Calculations on monoclinic NaHHf2O5 (Cm, no. 8) with r²SCAN+D3(BJ) (remark: doubtful) yield a hole conductivity effective mass (directional harmonic mean) of 1.574 m₀.
With LDA, we obtain for monoclinic ordered SnSe1.25S0.75 (Cm, no. 8) (uniaxial strain ∥ [001]: +1.5%) (remark: doubtful) a hole conductivity effective mass (directional harmonic mean) of 0.859 m₀.
With r2SCAN, we obtain for Sr3SnSe (P3m1) a hole conductivity effective mass (directional harmonic mean) of 0.684 m₀.
Calculations on monoclinic diniobium pentoxide (Nb2O5) (P2/m, no. 10) (uniaxial strain ∥ [010]: -3%, transverse dimensions constant) with PBEsol yield a hole conductivity effective mass (directional harmonic mean) of 1.741 m₀, a total energy per atom referenced to zero strain of 19.61 meV per atom and a uniaxial stress (tension positive) of -14.38 GPa.
Calculations on orthorhombic PbSnSi2O8 (Pmmm, no. 47) (fixed SnGeSi2O8 cell) with LDA yield a hole conductivity effective mass (directional harmonic mean) of 1.230 m₀.
With PBE, we obtain for monoclinic MgSr2B2O6 (C2/m, no. 12) ((010) in-plane biaxial strain of +0.75%) (remark: doubtful) a hole conductivity effective mass (directional harmonic mean) of 2.304 m₀.
Calculations on tetragonal ordered PbHf0.5Zr0.5O3 (P4mm, no. 99) ((100) in-plane biaxial strain of +2%) with PBE (remark: doubtful) yield a hole conductivity effective mass (directional harmonic mean) of 0.616 m₀.
With PBE+D3(BJ), we obtain for rhombohedral ZrZnI6 (R3, no. 146) (sheared by +1.5% between the [11-20] and [1-100] axes) a hole conductivity effective mass (directional harmonic mean) of 0.778 m₀, a total energy per atom referenced to zero strain of 0.240 meV per atom and a shearing stress of 0.129 GPa.